First-principles data

| Compound | System | Theory | Cd charge in Knizia's intrinsic atomic orbital scheme [e] | net IAO charge of the 1-hydroxyethane-1,1-diphosphonate ligand [e] | Mean IAO partial charge on the H₂O ligands [e] | Intrinsic atomic orbital (IAO) charge of the most positive hydrogen [e] |
|---|---|---|---|---|---|---|
| [Cd(C₂H₇O₇P₂)(H₂O)₄]⁺ in aqueous solution | octahedral, singlet, ligand bound by 1 alcohol OH and 1 phosphoryl O, protonated at coordinated alcohol O and phosphoryl O ×3; ligand, in any protonation state: 1-hydroxyethane-1,1-diphosphonate | ωB97M-V/SMD//B3LYP-D4 with no outer waters | 1.60 | -0.76 | 0.04 | 0.448 |